{"formula": "(101)-oriented alpha-cristobalite SiO2 with 4.9 Q3 Si-OH surface sites per nm²", "case": "band of the Hf-O stretch of OH bonded to Hf (mixed with the bend of OH bonded to Hf; the 3rd highest in wavenumber of 3 such; 2 modes per cell) at the reacting site before the step Hf-O-H* + SiH(NMe2)3 → Hf-O-SiH(NMe2)2* + HNMe2 (earlier: HfCl4 binds at O-H and loses Cl as HCl, then H2O replaces the grafted group's Cl with OH, releasing HCl (three times)), A_cell = 1.6 nm²", "xc": "DFT-PBEsol", "⟨d⟩ of the stretching bonds [Å]": 2.028}
{"formula": "clean Si(111)(2×2) with adatoms", "case": "band of the Si-H stretch of SiH bonded to two Cl and Si (one mode per cell) at the reacting site after the step SiH2Cl2(g) → SiHCl2* + H* (at an adatom and the nearest rest atom (bare Si and bare Si)), A_cell = 1.5 nm²", "xc": "rev-vdW-DF2", "remark": "the product may have lower forms", "⟨d⟩ of the stretching bonds [Å]": 1.492}
{"formula": "β-Si3N4(0001) surface terminated with 6.0 NH2 and 6.0 NH per nm²", "case": "band of the symmetric N-H stretch of weakly hydrogen-bonded NH2 bonded to Hf and Si (the higher in wavenumber of 2 such; one mode per cell) at the reacting site before the step N-HfCl(NH2)2* + NH3 → N-Hf(NH2)3* + HCl (earlier: HfCl4 binds at N-H and loses Cl as HCl, then NH3 replaces the grafted group's Cl with NH2, releasing HCl (twice)), A_cell = 1.5 nm²", "xc": "rev-vdW-DF2", "⟨d⟩ of the stretching bonds [Å]": 1.021}